First-principles data

According to HSE06, m-phase ZrO$_{2}$ (P21/c) containing magnesium at 3.12% and tantalum at 6.25% of all cations (unstressed, disorder represented by a single Zr$_{29}$Ta$_{2}$MgO$_{64}$ quasirandom cell) (remark: not checked against measurements) has a mean optical permittivity of 4.51.
At the PBE0-D3(BJ) on r2SCAN+rVV10 geometries level, one H2O molecule in amorphous SiO$_{2}$ with one OH group per six Si atoms (Si$_{36}$O$_{75}$H$_{6}$ model) (remark: not checked against measurements; the glass is a bond-switching model) shows a solution energy at the lowest site (from the free gas, negative if bound, median over 5 cells) of -0.69 eV.
At the CCSD(T)//PBE0-D3(BJ) level, the gas-phase reaction Mo(OMe)6 → Mo(OMe)5 + OMe (remark: not checked against measurements) shows a bond dissociation enthalpy at 298 K of 235.1 kJ/mol.
At the scalar-relativistic Hartree-Fock level, a two-atom system of uncharged Nb and Tc in free space (for the lowest-energy unrestricted determinant found) (remark: unlike r2SCAN's) shows a net number of unpaired spins (0.35 Å apart) of 2, a net number of unpaired spins (0.45 Å apart) of 4, a net number of unpaired spins (0.6 Å apart) of 0.00 and a net number of unpaired spins (0.7 Å apart) of 0.00.
According to r2SCAN+rVV10, an O vacancy near the interface of SiO2 on the polar faces of Al0.25Ga0.75N (1.0 Å into the amorphous SiO2 from interface 1, the metal face, (0001), of Al0.25Ga0.75N against SiO2, total charge 0, reaction: the O vacancy + H2 → 2 H on its cations) (remark: one path at one site in one model; not checked against measurements) has a reverse barrier of 1.31 eV.
According to rev-vdW-DF2, CH$_{3}$CHCHCH$_{2}$ on Mo(110) has a net Bader charge on the adsorbate of -0.88 e, a work function change on adsorption (one adsorbate per 1.12 nm²) of -0.73 eV and a highest harmonic wavenumber of the adsorbate of 3056 cm-1.
According to r2SCAN, an O atom (bonded to 2 In, 1 Ga and 1 Zn; 2.76 Å from the defect) at an O vacancy holding one H (charge +1; as H on metal; the missing O was bonded to 3 In; nearest metals In at 2.1 Å, In at 2.1 Å, In at 2.6 Å, In at 3.3 Å and Zn at 3.5 Å) in a-InGaZnO (In:Ga:Zn = 2:1:2) (remark: such values missed their lab check; a learned potential made the glass; the sign means little, as η is near 1) has a quadrupole coupling C_Q of ¹⁷O of -3.38 MHz and a field-gradient asymmetry η of 0.97.
At the HSE06 level, interstitial Si in beta-Si3N4 in P63/m (charge -1, spin 1/2, about Cs symmetry, nucleus: Si with 1 N at 2.08 Å and 1 Si at 2.28 Å, part of the defect and with the most spin) (remark: the isotropic part lacks core polarization) shows a principal ²⁹Si hyperfine value (smallest in size) of 93.4 MHz, a principal ²⁹Si hyperfine value (middle in size) of 101 MHz and a principal ²⁹Si hyperfine value (largest in size) of -147 MHz.
According to r2SCAN+rVV10, a free-standing (0001) film of 6 cation layers cut from wurtzite (P63mc) GaN (bare) (remark: not checked against measurements) has a mean bond length in cation layer 1 (counted from the polarization's positive face) of 1.933 Å, a mean bond length in cation layer 2 (counted from the polarization's positive face) of 1.946 Å, a mean bond length in cation layer 3 (counted from the polarization's positive face) of 1.942 Å, a mean bond length in cation layer 4 (counted from the polarization's positive face) of 1.942 Å, a mean bond length in cation layer 5 (counted from the polarization's positive face) of 1.933 Å and a mean bond length in cation layer 6 (counted from the polarization's positive face) of 1.895 Å.
According to r2SCAN, a Zn atom (with a share of the trapped electrons; neighbours O at 1.91, 1.99 and 2.10 Å; nearest metal Zn at 2.42 Å; 1.83 Å from the defect) at an O vacancy (charge 0; the missing O was bonded to 1 In and 3 Zn; nearest metals Zn at 1.5 Å, Zn at 1.7 Å, Zn at 1.8 Å, In at 2.3 Å and Zn at 3.3 Å) in a-InGaZnO (In:Ga:Zn = 1:1:4) (remark: a learned potential made the glass) has a gain of s electrons in the atom's sphere (relative to the same atom without the defect) of 0.06.
According to PBEsol, Pd3 S2 Tl2 in R$\bar{3}$m (r2SCAN-relaxed structure) has a mean Fermi velocity of 4.09 ×10⁵ m/s.
At the optB88-vdW//rev-vdW-DF2 level, CH$_{3}$CH$_{2}$CH$_{2}$CH$_{3}$* → CH$_{3}$CH$_{2}$CH$_{2}$CH$_{2}$* + H* on Ir(111) (remark: the same calculation in rev-vdW-DF2 missed its lab check) shows an activation barrier from the adsorbed reactant of 0.70 eV and an energy of the transition state relative to the gas-phase reactant of 0.08 eV.
According to r2SCAN with HSE06 band edges, Ta substituting for Al (Ta$_\text{Al}$) in rhombohedral AlF$_{3}$ (using elemental reference phases for the atomic chemical potentials) (remark: not checked against measurements) has a formation energy with Fermi level in mid gap of 3.69 eV and a most stable charge with Fermi level in mid gap of 1 e.
According to PBEsol on r2SCAN geometries, the inversion domain boundary of the type IDB* on (10-10) in AlN in P63mc (under 2% compressive biaxial strain in the plane) (remark: not checked against measurements) has a fault energy of 310 mJ/m².
According to ωB97M-V//ωB97X-D3(BJ), the gas-phase dissociative ionization e⁻ + TiBr → Ti + Br⁺ + 2 e⁻ (remark: not checked against measurements; includes a large, rough spin-orbit shift; a ground state's spin is unsure) has a thermochemical threshold energy at 0 K of 15.32 eV.
According to transition-state theory on rev-vdW-DF2//r2SCAN+rVV10, the reaction Ru(chd)(CO)3 → C9H7O3Ru* + H* (by C-H scission, on the surface's metal atoms; Ru(chd)(CO)3 = tricarbonyl(1,3-cyclohexadiene)ruthenium) at a full inhibitor layer of butylphosphonic acid (bound by BuPO3H2 → PC4H10O3* + ½ H2; 5.6 per nm²), less one molecule per cell, on pristine (100) surface of TiN (1.78 nm² supercell, gas pressure 10 Pa) (remark: not checked against measurements; from a constrained structure, not a true saddle; with estimated vibrations) has a Arrhenius activation energy of the reaction from the adsorbed state (250 °C) of 3.68 eV, a log10 of the rate constant of the reaction from the adsorbed state in s⁻¹ (250 °C) of -23.1 and a log10 of the reaction probability per collision (250 °C) of -37.8.
At the ωB97M-V//ωB97X-D3(BJ) level, dissociative attachment of an electron to an isolated Zn(OH) molecule yielding OH⁻ and atomic Zn (remark: not checked against measurements) shows a thermochemical threshold energy at 0 K of 0.04 eV.
At the r2SCAN+rVV10 level, monoclinic (P21/c) HfO2 with Sc on 6.25% of the cation sites, compensating vacancies on 1.56% of the O sites and uncompensated vacancies on 3.12% of the O sites (stress-free, one quasi-random Hf30Sc2O61 cell) (remark: not checked against measurements) shows a Hill bulk modulus of 190 GPa and a Hill shear modulus of 98 GPa.
At the rev-vdW-DF2 level, the Si-terminated HfSi(210) slab with SiH$_{3}$CH$_{3}$ adsorbed (bulk axes b < c < a) (remark: this method missed its lab check) shows an adsorption energy (negative if bound) of -1.26 eV and a formation energy (against CH4(g), SiH4(g) and H2(g)) of -1.02 eV.
At the LDA level, rutile TiO$_{2}$ with 2 Lu_Ti and 1 V_O per 8-f.u. cell (minimum-energy arrangement among those tried, cell and ions relaxed to zero stress, Imm2, a ≤ b along the undistorted rutile axes) (remark: not checked against measurements; undoped rutile TiO2 comes out much too soft; includes local shifts around the defects) shows a mean polar displacement of Ti along a of 0.065 Å, a mean polar displacement of Ti along b of 0.065 Å, a mean polar displacement of Ti along c of 0.000 Å and an ionic polarization from formal charges of 8.9 μC/cm².
According to ωB97M-V//ωB97X-D3(BJ), gaseous ZrH3 (name: zirconium trihydride) has a change in the cation's energy on relaxing from the neutral's geometry of -0.28 eV.
According to LDA on r2SCAN geometries, slip along [001] on the (110) plane of Al1 Ni1 in Pm$\bar{3}$m (2% biaxial tensile strain in the plane) (remark: not checked against measurements) has a unstable stacking fault energy (also relaxed sideways) of 760 mJ/m².
At the rev-vdW-DF2//r2SCAN+rVV10 level, the reaction Si2H6(g) + H* → Si2H5* + H2(g) (exchange with a surface group; the molecule's Si atom gives one of its own H atoms to the leaving group, and takes the surface's) at a surface Si atom on (111)-oriented Si surface capped with H atoms (lateral cell size 1.15 nm²) (remark: not checked against measurements) shows an activation barrier (from the adsorbed state) of 2.04 eV, a transition-state energy (relative to the separated reactants) of 1.79 eV, a reverse barrier (from the adsorbed products) of 2.23 eV and an overall barrier (largest rise from any state to a later one, desorption included) of 2.04 eV.
According to HISS, a Ga dangling bond (backed by three As) with added Cl near the interface of Al2O3 on In0.5Ga0.5As(110) (0.8 Å into the In$_{0.5}$Ga$_{0.5}$As from interface 2, lower (110) face of In$_{0.5}$Ga$_{0.5}$As against Al$_{2}$O$_{3}$) (remark: one site in one model; shallow levels aren't counted; a lower structure may be missing; the passivant also bonds to other atoms; includes a wider rearrangement of the stack) has a stable charge across the gap of In0.5Ga0.5As of 0.00 e.
At the transition-state theory on optB88-vdW//r2SCAN+rVV10 level, the reaction HfCp(NMe2)3 → C11H22HfN3* + H* (by C-H scission; HfCp(NMe2)3 = (cyclopentadienyl)tris(dimethylamido)hafnium) at a full inhibitor layer of trimethoxy(propyl)silane (bound by Si(nPr)(OMe)3 → SiC5H13O2* + CH2O* + ½ H2; 2.0 per nm²), less one molecule per cell, on clean tungsten (110) surface (1.48 nm² supercell, gas pressure 10 Pa) (remark: not checked against measurements; the reference layer relaxed to a lower form; with estimated vibrations) shows a Arrhenius activation energy of the reaction from the adsorbed state (250 °C) of 0.62 eV, a log10 of the rate constant of the reaction from the adsorbed state in s⁻¹ (250 °C) of 7.1, a log10 of the reverse rate constant in s⁻¹ (250 °C) of 2.5 and a log10 of the reaction probability per collision (250 °C) of -0.4.
According to PBEsol, the band of the Si-O stretch of OH bonded to Si (mixed with the motion of the slab's own bonds; the higher in wavenumber of 2 such; 5 modes per cell) on α-quartz SiO2(10-10) with 7.6 vicinal silanols per nm² (A$_{cell}$ = 1.3 nm²) (remark: not checked against measurements; rough, from few k-points) has an infrared intensity (per cell, summed over both in-plane directions) of 99 km/mol.
According to r2SCAN, an O atom (bonded to 3 In and 1 Ga; 3.06 Å from the defect) at interstitial H (charge -1; as a hydroxyl; nearest metals Ga at 2.4 Å, Zn at 2.5 Å, Ga at 2.8 Å, Ga at 2.9 Å and In at 3.0 Å) in a-InGaZnO (In:Ga:Zn = 4:2:3) (remark: not checked against measurements; a learned potential made the glass; it may ionize in a larger cell; metals trap two of the electrons, and in HSE06 such forms are almost never as stable as charge +1; includes a lasting rearrangement of the glass; without the cell's charged background, about 0.2 eV higher per unit of positive charge; with the core hole its sign may differ) has an initial-state O 1s binding-energy shift (relative to its element's mean in the defect-free film) of -0.16 eV and an initial-state O 1s binding-energy shift (relative to the same atom without the defect) of -0.29 eV.
At the ωB97M-V//ωB97X-D3(BJ) level, gaseous BBr2(PMe3) (name: dibromo(trimethylphosphine)boron) (remark: not checked against measurements) shows an adiabatic ionization energy of 5.42 eV.
According to scalar-relativistic r2SCAN, a two-atom system of uncharged Na and Cd in free space (for the lowest-energy unrestricted determinant found) has an expectation value of S² (0.2 Å apart) of 0.76, an expectation value of S² (0.25 Å apart) of 0.76, an expectation value of S² (0.3 Å apart) of 0.76, an expectation value of S² (0.35 Å apart) of 0.76, an expectation value of S² (0.4 Å apart) of 3.76 and an expectation value of S² (0.45 Å apart) of 3.76.
At the RPBE level, off-center H_Ru in Ru1 Si1 in Pm$\bar{3}$m (remark: not checked against measurements) shows a formation energy relative to that of H's most stable site (extreme Ru-rich limit, where a native defect costs no energy) of 1.30 eV, a formation energy relative to that of H's most stable site (extreme Si-rich limit, where a native defect costs no energy) of 0.00 eV and a formation energy relative to that of H's most stable site (chemical potentials midway between their two extremes) of 0.05 eV.
According to r2SCAN-D4//PBE0-D3(BJ), the gas-phase reaction SiF2(CH3)2 → SiF(CH2)(CH3) + HF (remark: the same calculation in ωB97M-V missed its lab check on main-group barriers; the saddle lies below the separated products) has an activation enthalpy at 298 K (one step) of 359.1 kJ/mol.
At the r2SCAN level, an In atom (neighbours O at 2.06, 2.09, 2.17 and 2.20 Å; H at 1.94 and 1.97 Å; nearest metal Zn at 3.02 Å; 1.92 Å from the defect) at an O vacancy holding two H (charge 0; as two H on metals; the missing O was bonded to 4 In; nearest metals In at 1.9 Å, In at 2.2 Å, In at 2.4 Å, In at 2.4 Å and Ga at 3.4 Å) in a-InGaZnO (In:Ga:Zn = 3:1:2) (remark: such values missed their lab check, which had only other elements; a learned potential made the glass) shows a quadrupole coupling C_Q of ¹¹⁵In of 103 MHz and a field-gradient asymmetry η of 0.77.